DFT results

formula  system  method  remark  Gibbs free energy of reaction at 25 °C [kJ/mol]
aqueous-phase reaction between H2O and InCl2(NH2)(H2O) forming NH3 and InCl2(OH)(H2O)  1 molar in pure water, molecules treated as undissociated, explicit solvent omitted  ωB97M-V/C-PCM//B3LYP-D4  checked against only a few measurements  47.8
the aqueous reaction Si(CH3)(OSiH3)3 + NH2OH → Si(CH3)(ONH2)(OSiH3)2 + SiH3(OH)  undissociated molecules at 1 mol/L in pure water, no explicit solvent  r²SCAN-D4/SMD//B3LYP-D4  checked against only a few measurements  15.5
aqueous-phase reaction between H2O and GeF3(SnH3) forming GeF3(OH) and SnH4  1 molar in pure water, molecules treated as undissociated, explicit solvent omitted  LC-ωPBE-D3(BJ)/SMD//B3LYP-D4  checked against only a few measurements  45.9
aqueous-phase reaction between HF and GeF3(SnH3) forming GeF4 and SnH4  1 molar in pure water, molecules treated as undissociated, explicit solvent omitted  DLPNO-CCSD(T)/CBS//B3LYP-D4 plus ωB97M-V/SMD solvation  checked against only a few measurements; the continuum hydrates HF too weakly  56.0